[LAK] Ta2TiN3 (Amm2, No. 38) (remark: doubtful: it includes the strain energy of another functional's geometry): heat of formation = -1.29 eV/atom
[PBEsol] NbPtTl (F-43m, No. 216): heat of formation = -0.13 eV/atom